Computed values

HSE06 hybrid DFT run on monoclinic K₂CaSnO₄ [P2/m], neutral Sn monovacancy (V_Sn), 32-atom cell finished: calculated maximum bandgap in the neighbourhood of the Fermi energy = 2.013 eV, calculated gap between the highest occupied and lowest unoccupied levels = 0.630 eV, net μ_spin per cell = 4 μB, largest on-site spin moment = 0.886 μB
r2SCAN meta-GGA run on kotulskite (PdTe), (112̄0)-oriented surface, 8.3 Å film finished: mean distance to the closest neighbouring atom = 2.692 Å, film thickness (nucleus to nucleus) = 6.300 Å, shortest interatomic distance = 2.667 Å
MS-PBEl run on triclinic ordered Ta₀.₅Nb₁.₅O₅ [P1] finished: calculated maximum bandgap in the neighbourhood of the Fermi energy = 2.541 eV, calculated gap between the highest occupied and lowest unoccupied levels = 2.541 eV
DFT (PBEsol) run on monoclinic Au₂CuSn₃ [P2₁/m] finished: average DOS within approximately ±0.4 eV of the Fermi level = 0.360 states/eV per atom
HSE06+D3(BJ) run on trigonal Hf₂ZrS₄Se₂ [P3m1], Br substitutional on Se (Br_Se) (next to 3 Hf), 1 in 8 (remark: doubtful) finished: calculated maximum bandgap in the neighbourhood of the Fermi energy = 0.865 eV, net μ_spin per cell = 0.500 μB, largest on-site spin moment = 0.055 μB
r²SCAN+rVV10 run on VN [I41md], (110) surface, 6.6 Å film finished: ionisation energy = 3.26 eV
r2SCAN meta-GGA run on cubic Nb₃Au [Pm3̄n], Y substitutional on Nb (Y_Nb), 1 in 24 finished: average DOS within approximately ±0.4 eV of the Fermi level = 1.064 states/eV per atom
HSEsol+SOC run on tetragonal BaAl₂S₄ [I422], (100)-oriented surface, 11.5 Å film (remark: doubtful: it includes the strain energy of another functional's geometry) finished: E_surf = 0.26 J m⁻²
TM run on orthorhombic Ag₂FeSnSe₄ [Pmn2₁] (remark: not the ground state) finished: largest on-site spin moment = 3.186 μB
DFT (PBEsol) run on tetragonal FeIr₄ZnGa₂ [P4/mmm], neutral Ir-on-Ga antisite (Ir_Ga) (site 1 of 2), 32-atom cell finished: average DOS within approximately ±0.4 eV of the Fermi level = 0.460 states/eV per atom, spin polarization ratio near the Fermi energy = -1.98 %, net μ_spin per cell = 16.04 μB, largest on-site spin moment = 3.156 μB
mBEEF run on rhombohedral HgZn₂S₃ [R3m], (112̄0)-oriented surface, 7.8 Å film finished: ionisation energy = 6.44 eV
RS-DDH run on trigonal Ga₄Al₄Se₇S [P3m1], neutral Al monovacancy (V_Al) (site 2 of 4), 48-atom cell finished: calculated gap between the highest occupied and lowest unoccupied levels = 0.000 eV